Computed values

| compound | space group | case | method | result |
|---|---|---|---|---|
| CoRuNi2Si4 | Pm | - | GGA-PBE | V/N 13 Å³/atom |
| CdSi2 | R-3m | - | GGA-PBEsol | DOS within ~0.2 eV of EF 0.275 states/eV per atom; average electron speed at the Fermi level 11.46 10⁵ m/s |
| HfTiSi2 | Pmmm | - | DFT-LDA | DOS within ~0.2 eV of EF 0.482 states/eV per atom |
| Li2MgPb | P6_3/mmc | under biaxial strain of +2.4% in the (10-10) plane | r2SCAN meta-GGA | strain energy 4.848 meV per atom; average of the two in-plane principal stresses (tension taken as positive) 1.375 GPa |